Computed values

At the DFT-HSE06 level, an O vacancy with added N near the interface of amorphous Al2O3 on amorphous InGaZn4O7 (0.7 Å into the amorphous Al2O3 from interface 1) (remark: one site in one model; shallow levels aren't counted) shows a stable charge state at the VBM of amorphous InGaZn4O7 of 1 e and a stable charge state at the CBM of amorphous InGaZn4O7 of -1 e. At the HISS level, oxygen-vacancy–nitrogen complex near the interface of an amorphous HfO2 film on amorphous InGaZn4O7 (at a depth of 0.2 Å in amorphous HfO2 from interface 1) (remark: one site in one model; shallow levels aren't counted; includes a wider rearrangement of the stack) shows a stable charge state at the VBM of amorphous InGaZn4O7 of 3 e and a stable charge state at the CBM of amorphous InGaZn4O7 of -1 e.